When the aqueous cleavage of the Si-N bond of Si(OSiH3)3-NHSiH3 (a cluster model of silicon oxynitride) by HF (3 further explicit waters, etchant at 1 mol/L, associative path) is calculated with PBE0-D3(BJ)/SMD//B3LYP-D4 (remark: this method missed its lab check; ωB97M-V's Si-N barriers are far below those from measured etch rates), the Gibbs energy barrier at 25 °C (largest rise from the reactants or any minimum reached first) is 61.0 kJ/mol and the log10 of the Eyring rate per bond in s⁻¹ (25 °C, 1 mol/L of etchant) is 2.1. When the aqueous oxidation of the Si-H bond of Si(SiH3)3-H (a cluster model of silicon) by peracetic acid with HF (3 further explicit waters, etchant at 1 mol/L, its parts already together, one-step oxidation) is calculated with PBE0-D3(BJ)/SMD//B3LYP-D4 (remark: this method missed its lab check; B3LYP-D4 and ωB97M-V disagree, so the saddle may be misplaced), the Gibbs energy barrier at 25 °C (largest rise from the reactants or any minimum reached first) is 107.1 kJ/mol and the log10 of the Eyring rate per bond in s⁻¹ (25 °C, 1 mol/L of preassociated etchant) is -6.0. When the aqueous cleavage of the Si-O bond of Si(OH)2-O in the ring Si(OH)2O(Si(OH)2O)2 (a cluster model of strained SiO2) by HF with H3O⁺ (microsolvated by 3 additional H2O, c(preassociated etchant) = 1 mol/L, associative path) is calculated with PBE0-D3(BJ)/SMD//B3LYP-D4 (remark: this method missed its lab check), the Gibbs energy barrier at 25 °C (largest rise from the reactants or any minimum reached first) is 49.9 kJ/mol and the log10 of the Eyring rate per bond in s⁻¹ (25 °C, 1 mol/L of preassociated etchant) is 4.1. When the Ge-Ge bond oxidation by aqueous H2O2 in wet etching of germanium (modeled as a GeH2(OH)-GeH3 cluster) (3 extra explicit H2O, [etchant] = 1 M, one-step oxidation, not the lowest path found) is calculated with ωB97M-V/C-PCM//B3LYP-D4 (remark: this method missed its lab check; probably too high, as this functional overestimates saddles with a long O-O bond; ωB97M-V's barriers for Ge and SiGe are far above those from measured etch rates), the Gibbs energy barrier at 25 °C (largest rise from the reactants or any minimum reached first) is 166.9 kJ/mol. When H2PO4⁻-induced splitting of Zr(OH)3-OZr(OH)3 (ZrO2 model cluster) at its Zr–O bond under aqueous conditions (alternative path (not the lowest found) with the incoming ligand adding to the metal first, 3 extra explicit waters, 1 M etchant) is calculated with ωB97M-V/SMD//B3LYP-D4 (remark: this method missed its lab check; the metal has fewer neighbors than in many solids, so may react far more easily than its film; the metal may hold too few waters; ωB97M-V's barriers on metals are below measured ones; forms with a further bridge, which can be much lower, were left out), the Gibbs energy barrier at 25 °C (largest rise from the reactants or any minimum reached first) is 58.7 kJ/mol. When the aqueous cleavage of the Ge-Ge bond of Ge(GeH3)(OH)2-GeH3 (a cluster model of germanium) by HF with HCl (1 M pre-complexed etchant, +3 explicit H2O, associative route, alternative to the lowest route found) is calculated with PBE0-D3(BJ)/SMD//B3LYP-D4 (remark: this method missed its lab check; ωB97M-V's barriers for Ge and SiGe are far above those from measured etch rates), the Gibbs energy barrier at 25 °C (largest rise from the reactants or any minimum reached first) is 140.9 kJ/mol. We ran r2SCAN-D4/SMD//B3LYP-D4 on the aqueous oxidation of the Si-Sb bond of SiH2(OH)-SbH2 (a cluster model of antimony-doped silicon) by H2O2 (stepwise oxidation mechanism, 3 additional explicit waters, etchant concentration 1 mol/L) (remark: this method missed its lab check) and found that its Gibbs energy barrier at 25 °C (largest rise from the reactants or any minimum reached first) is 72.5 kJ/mol and its log10 of the Eyring rate per bond in s⁻¹ (25 °C, 1 mol/L of etchant) is 0.1. When the aqueous Si(OH)3-OSi(OSiH3)3 + HF reaction (Si–O cleavage, SiO2 cluster model) (plus 3 explicit H2O, etchant conc. 1 M, proceeding associatively) is calculated with ωB97M-V/C-PCM//B3LYP-D4 (remark: this method missed its lab check), the Gibbs energy barrier at 25 °C (largest rise from the reactants or any minimum reached first) is 66.2 kJ/mol and the log10 of the Eyring rate per bond in s⁻¹ (25 °C, 1 mol/L of etchant) is 1.2.